First-principles data

Crystal & Space group & Functional & N(EF) [per eV per atom] \\
\hline
lanthanum indium antimonide (La3InSb) & Fmmm & r2SCAN+rVV10 & 0.54 \\
MgHf2Ti intermetallic & P4/mmm & r²SCAN & 0.94 \\
strontium lanthanum indium nitride (Sr2LaInN) & P4/mmm & r2SCAN+rVV10 & 0.34 \\
titanium tantalum carbide (TiTa5C4) & C2/m & r²SCAN & 0.30 \\